DFT results

crystal  system  functional  remark  result
methylated amorphous SiO2 (a model of SiOCH), with 2.8 Si-CH3 and 1.4 OH per nm², carrying the product of O-H* + Ru(EtCp)2 → O-Ru(EtCp)* + EtCpH  reaction Ru(EtCp)* + H2 → RuH* + EtCpH, surface cell area 1.45 nm²  optB88-vdW//r2SCAN+rVV10  not checked against measurements; a lower path may exist; a spin crossing wasn't calculated; one patch of a glass that a learned potential made; the precursor's own reaction is doubtful; the slab may have a lower form  activation energy from the adsorbed state 1.77 eV; ΔE‡ relative to the separated reactants 1.35 eV
H-covered Si(110)  reaction PH3(g) + H* → PH2* + H2(g) (exchange with a surface group; the two bonds swap partners) at a surface Si atom, 1.25 nm² cell  r2SCAN+rVV10  not checked against measurements  activation barrier relative to the adsorbed state 2.19 eV; ΔE_TS with reactants at infinite separation as reference 2.05 eV; E_a,rev (from adsorbed products) 2.24 eV; ΔE‡_overall, largest rise from any state to a subsequent one, desorption step included 2.19 eV
fluorine-terminated m-HfO2(-111) with a F surface density of 18.3 nm⁻²  ligand transfer F* + Zn(CH3)2 → CH3* + ZnF(CH3), which hands CH3 to a top Hf atom (originally bonded to 5 F and 3 O), 1.31 nm² supercell  r2SCAN+rVV10  this method missed its lab check on barriers; a lower path may exist; the starting site has a lower form; the surface is metastable, as it has a lower form  activation barrier relative to the adsorbed state 0.74 eV; saddle-point energy relative to the separated reactants 0.28 eV; reverse activation barrier relative to the adsorbed products 0.69 eV; max_(i<j) (E_j − E_i) along the reaction path, including desorption 1.68 eV
amorphous InGaZnO4 surface with an OH density of 6.9 nm⁻²  reaction O-AlCl2* + H2O → O-AlCl(OH)* + HCl (co-reactant's ligand exchange; following O-H* + AlCl3 → O-AlCl2* + HCl; the grafted Al is bonded to one O and one OH of the surface), 1.16 nm² supercell  RPBE//r2SCAN+rVV10  r2SCAN+rVV10 missed its lab check on barriers; a higher saddle may lie on the way; one patch of a glass that a learned potential made; the barrier may be largely the molecule's release from another site  activation barrier relative to the adsorbed state 0.89 eV; ΔE_TS with reactants at infinite separation as reference 0.58 eV; E_a,rev (from adsorbed products) 0.33 eV; ΔE‡_overall, largest rise from any state to a subsequent one, desorption step included 0.89 eV
H/Si(001)-(2×1), H-covered everywhere but the reaction site  reaction Cl* + H* → HCl(g) (recombinative desorption) at the two atoms of one dimer (Si-Cl and Sn-H), 2.36 nm² supercell  HSE06-D3(BJ)//r2SCAN+rVV10 with a CCSD(T) cluster correction  r2SCAN+rVV10 missed its lab check on barriers  activation energy E_a 2.15 eV; E_a,rev (from adsorbed products) 0.14 eV; ΔE‡_overall, largest rise from any state to a subsequent one, desorption step included 2.27 eV
bare TiN(100)  reaction [C4H9S]* + Hf(NMe2)4 → NMe2* + [C4H9S]Hf(NMe2)3 (Hf(NMe2)4 = tetrakis(dimethylamido)hafnium) at a full inhibitor layer of butanethiol (bound by BuSH → C4H9S* + ½ H2; 5.6 per nm²), less one molecule per cell,, 1.78 nm² cell  rev-vdW-DF2//r2SCAN+rVV10  not checked against measurements; from a constrained structure, not a true saddle; its electronic state is in doubt; the reference layer relaxed to a lower form  activation energy from the adsorbed state 3.65 eV
hydrogenated amorphous silicon nitride (SiN:H) with 20% H (modelled as Si44N62H26)  reaction Si-N + H2O → Si-OH + H-N of one molecule with one Si-N bond, mean over 3 typical bonds  PBE0-D3(BJ) on r2SCAN+rVV10 geometries  barely checked against measurements; the glass is a bond-switching model; probably about 0.2 eV too low, to judge by coupled cluster on molecules; many such bonds gave no path; at some sites the attacked bond doesn't fully break  E_TS − E(lowest state of the molecule beside the bond) 1.95 eV
H/Ge(001)-(2×1), H-covered everywhere but the reaction site  reaction Si3H8(g) → SiH(SiH3)2* + H* (dissociative adsorption) at the two atoms of one dimer (bare Ge and bare Ge), 2.56 nm² supercell  rev-vdW-DF2//r2SCAN+rVV10  r2SCAN+rVV10 missed its lab check on barriers  activation barrier relative to the adsorbed state 0.62 eV; ΔE_TS with reactants at infinite separation as reference 0.06 eV; reverse reaction barrier 1.67 eV; overall energy barrier (largest rise from any state to a later one) 0.62 eV
amorphous TiO2 with 4.1 OH per nm²  reaction HfCl4 → HfCl3* + Cl*, 1.46 nm² cell  HSE06-D3(BJ)//r2SCAN+rVV10  r2SCAN+rVV10 missed its lab check on barriers; one patch of a glass that a learned potential made  activation energy from the adsorbed state 0.79 eV; ΔE‡ relative to the separated reactants -1.56 eV
clean Co(0001) surface  reaction Ru(C6H6)(chd) → Ru(chd)* + C6H6* (Ru(C6H6)(chd) = (benzene)(1,3-cyclohexadiene)ruthenium), surface cell area 0.84 nm²  optB88-vdW//r2SCAN+rVV10  r2SCAN+rVV10 missed its lab check on barriers; a higher saddle may lie on the way; crowded by its periodic images; the adsorbed molecule has a nearly broken bond; the saddle may be that of another motion  activation energy from the adsorbed state 0.47 eV
clean Cu(111) surface  reaction CoCp2 → CoC5H5* + C5H5* (CoCp2 = bis(cyclopentadienyl)cobalt), surface cell area 0.88 nm²  rev-vdW-DF2//r2SCAN+rVV10  r2SCAN+rVV10 missed its lab check on barriers; a higher saddle may lie on the way  activation energy from the adsorbed state 1.69 eV; ΔE‡ relative to the separated reactants 0.62 eV
otherwise clean Si(001)-2×1  reaction Br* + H* → HBr(g) (recombinative desorption) at facing atoms of two dimer rows (Ge-Br and Ge-H), 2.36 nm² cell  HSE06-D3(BJ)//r2SCAN+rVV10  r2SCAN+rVV10 missed its lab check on barriers; a bare dimer is flat rather than buckled in some state; a state with two lone dangling bonds may have a lower, spin-polarized form; no saddle was found  activation energy E_a 1.94 eV
Cl-covered Si(001)-2×1, with one P atom just under the site  reaction H(g) + Cl* → HCl(g) (abstraction by a radical) at a surface Si atom, 2.36 nm² supercell  rev-vdW-DF2//r2SCAN+rVV10  r2SCAN+rVV10 missed its lab check on barriers  activation barrier relative to the adsorbed state 0.07 eV; ΔE_TS with reactants at infinite separation as reference 0.00 eV; E_a,rev (from adsorbed products) 1.66 eV; ΔE‡_overall, largest rise from any state to a subsequent one, desorption step included 0.12 eV
amorphous SiO2 with one OH group to six Si (modelled as Si36O75H6)  reaction Si-O + HF → Si-F + H-O of one molecule with one Si-O bond, at one 1.64 Å bond picked for a low transition state, with the attacked Si bonded to 4 O, and the leaving O to 2 Si at an angle of 120° to the bond  r2SCAN+rVV10  barely checked against measurements; the glass is a bond-switching model; probably about 0.2 eV too low, to judge by coupled cluster on molecules  E_TS − E(lowest state of the molecule beside the bond) 1.02 eV
(0001)-oriented beta-Si3N4 with surface concentrations of 6.0 NH2/nm2 and 6.0 NH/nm2  reaction N-H* + AlMe2(OiPr) → N-AlMe2* + iPrOH (first ligand exchange), cell area 1.50 nm²  rev-vdW-DF2//r2SCAN+rVV10  r2SCAN+rVV10 missed its lab check on barriers  energy barrier relative to the adsorbed reactants 1.02 eV; saddle-point energy relative to the reactant asymptote -0.62 eV; activation barrier for the reverse reaction, starting from the adsorbed products 0.27 eV; effective activation barrier E_eff (maximum height of any state above any preceding state, desorption included) 1.88 eV
clean W(110) surface  reaction OctPO3H2 → C8H18O3P* + H* (by O-H scission; OctPO3H2 = octylphosphonic acid), surface cell area 1.48 nm²  optB88-vdW//r2SCAN+rVV10  r2SCAN+rVV10 missed its lab check on barriers; crowded by its periodic images  activation energy from the adsorbed state 0.24 eV; ΔE‡ relative to the separated reactants -2.08 eV